Calculated properties

Q: What does r2SCAN give for a (201̄) slab of monoclinic In₂Ti₂O₇ (No. 12)?
A: The surface energy is 1.11 J/m².

Q: What does r2SCAN give for a (101̄0) slab of hexagonal LuMn₆Sn₆ (No. 191)?
A: The surface energy is 0.94 J/m².

Task: estimate the r²SCAN+U+rVV10 result for the (10-12) surface of TlMn2Cl6 (P-31m).
Answer: surface energy 0.27 J/m²

Task: estimate the r2SCAN result for a (211) slab of cubic TiFe (No. 221) (non-spin-polarized).
Answer: surface energy 3.19 J/m²

Q: What does r²SCAN+rVV10 give for a (001) slab of monoclinic RbTlHfSe₃ (No. 11)?
A: The surface energy is 0.20 J/m².

Task: estimate the r2SCAN result for a (010) slab of monoclinic Mg₂HgSe₃ (No. 9).
Answer: surface energy 0.37 J/m²

Task: estimate the r²SCAN+rVV10 result for a (010) slab of orthorhombic ScGeSe₃ (No. 36).
Answer: surface energy 0.14 J/m²

Task: estimate the r²SCAN+rVV10 result for a (001) slab of orthorhombic K₂Ni₃Se₄ (No. 70) (non-spin-polarized).
Answer: surface energy 0.20 J/m²